First-principles data

PBE predicts that the (11-20) face of InGaP2 (space group P3m1, no. 156) (d_slab = 8.1 Å) has an E_vac − E_VBM of 5.43 eV.
LDA gives the (0001) face of 4H-Ge (13.4 Å thick hydrogen-passivated film) an E_vac − E_VBM of 3.86 eV.
PBE predicts that a (100)-oriented slab of HfO2 (approx. thickness 10 Å, S instead of the outermost O) has an E_vac − E_VBM of 6.59 eV.
r2SCAN gives the (11-20) surface of Sc2InAlN4 (space group R-3m) (4.7 Å film) an E_vac − E_VBM of 3.90 eV.